## isolated system of one neutral oxygen atom and one neutral silver atom, putative electronic ground state
scalar-relativistic r2SCAN results
HOMO energy at 1.8 Å: -5.73 eV

## isolated system of one neutral nitrogen atom and one neutral calcium atom, putative electronic ground state
scalar-relativistic r2SCAN results
remark: the basis may hold a barely bound electron too tightly
HOMO energy at 0.5 Å: -0.71 eV

## isolated system of one neutral rhodium atom and one neutral xenon atom, putative electronic ground state
scalar-relativistic r2SCAN results
HOMO energy at 1.4 Å: -5.29 eV
HOMO energy at 1.5 Å: -5.12 eV
HOMO energy at 1.6 Å: -5.02 eV
HOMO energy at 1.8 Å: -5.24 eV
HOMO energy at 2 Å: -4.85 eV
HOMO energy at 2.2 Å: -4.29 eV

## isolated system of one neutral tin atom and one neutral cesium atom, putative electronic ground state
scalar-relativistic r2SCAN results
HOMO energy at 0.35 Å: -2.60 eV
HOMO energy at 0.4 Å: -3.12 eV
HOMO energy at 0.45 Å: -5.79 eV
HOMO energy at 0.5 Å: -6.26 eV
HOMO energy at 0.6 Å: -4.43 eV
HOMO energy at 0.7 Å: -3.76 eV